formula & space group & case & method & remark & work function [eV] \\
\hline
Ag2AlTe3 & Cc & (010) surface, 6.6 Å film & DFT (LDA) & - & 5.6 \\
HfScMg & - & (100)-oriented film, about 8 Å thick & DFT (PBEsol) & - & 3.3 \\
(11-20)-oriented ZnAuRh$_{2}$Ba$_{4}$ surface & P-6m2, No. 187 & 11.3 Å film & HISS & - & 2.5 \\
CaPdGa2Ge & I4mm & (100) surface, 8.2 Å film & r2SCAN+SOC & - & 3.9 \\
BaPd2Ga & R-3m & (11-20) surface, 8.8 Å film & DFT (LDA) & - & 3.4 \\
(110)-oriented monoclinic V$_{6}$C$_{5}$ surface & C2/m, No. 12 & 4.2 Å film & DFT (PBEsol) & - & 3.4 \\
InGe$_{6}$Te$_{8}$ & R-3, No. 148 & free-standing 2D crystal, 2 layers & hybrid DFT (HSE06) & - & 5.2 \\
TiRhPtZn & I-4m2 & (100) surface, 4.0 Å film & hybrid DFT (HSE06) & doubtful & 4.6 \\
(11-20)-oriented RhV$_{2}$C surface & P6$_{3}$/mmc, No. 194 & 4.2 Å film & DFT (r2SCAN) & - & 4.1 \\
(110)-oriented Pt$_{2}$YBa surface & P4/mmm, No. 123 & 7.5 Å film & DFT (PBEsol) & - & 2.7 \\
HfRhNiZn & I-4m2 & (100) surface, 4.0 Å film & TASK & - & 3.8 \\
(100)-oriented Pd$_{5}$Co surface & Cmmm, No. 65 & 3.8 Å film & DFT (PBEsol) & - & 5.1 \\